First-principles data

HSE06 gives MgBaTe2 [Pnma, No. 62] a calculated bandgap of 2.02 eV.

DD-r2SCANH with spin-orbit coupling predicts that PaSbO5 [C2/c, No. 15] has a calculated bandgap of 5.44 eV.

HSE06 gives In3RbO5 [Pnma, No. 62] a calculated bandgap of 3.05 eV.

r2SCAN+rVV10 gives BiSbTe3 [R3m, No. 160] a calculated bandgap of 0.49 eV.

HSE06 gives Zr15CuO32 [P1, No. 1] a calculated bandgap of 1.52 eV.

r²SCAN predicts that Sn9Ru4Pu11 [Cmmm, No. 65] has a calculated bandgap of 0.00 eV.

r²SCAN predicts that W12Al7AgO48 [P1, No. 1] has a calculated bandgap of 0.92 eV.

HSE06 gives Gd3Ga5O12 garnet a calculated bandgap of 5.17 eV. In the lab, Gd3Ga5O12 (Ia-3d) shows a band gap of 5.7 eV (garnet, 298 K).

r²SCAN gives BaSBr [P21/c, No. 14] a calculated bandgap of 2.17 eV.

HSE06+D3 gives SbSO4F3 [P212121, No. 19] a calculated bandgap of 5.21 eV.

G0W0 with spin-orbit coupling gives AuNa2CsS2 [Pnnm, No. 58] a calculated bandgap of 3.83 eV.

HSE06 gives Th2C2Te [C2/c] a calculated bandgap of 0.00 eV.

HSE06 predicts that SmTlF4 [Pnma, No. 62] (remark: 4f levels left out) has a calculated bandgap of 4.42 eV.

HSE06 gives Cu2CdSnTe3Se [Cm] a calculated bandgap of 0.61 eV.

r2SCAN+rVV10 gives ZnNi4U [F-43m, No. 216] a calculated bandgap of 0.00 eV.

r²SCAN predicts that RuCo8Ge8Te7 [P1, No. 1] has a calculated bandgap of 0.39 eV.

HSE06 predicts that sodium yttrium oxide (NaYO2) [C2/c, No. 15] has a calculated bandgap of 5.96 eV.

r2SCANh gives Sr20LuAu7O32 [I-42m] a calculated bandgap of 2.86 eV.

HSE06 gives Ti7HfCa8O24 [I4/m, No. 87] a calculated bandgap of 3.99 eV.

GW (G0W0@HSE06) predicts that stannite-type HgCu2GeTe4 (start: HSE06) has a calculated bandgap of 0.32 eV.

r²SCAN predicts that pyrochlore lutetium stannate has a calculated bandgap of 3.47 eV.

r²SCAN gives Ru2GaO6 [P321, No. 150] a calculated bandgap of 0.00 eV.

DD-RSH-CAM with spin-orbit coupling gives Zn3SeS2 [Cc, No. 9] a calculated bandgap of 3.58 eV.

an optimally tuned hybrid with spin-orbit coupling gives SrGe3S4 [Pm, No. 6] a calculated bandgap of 1.23 eV.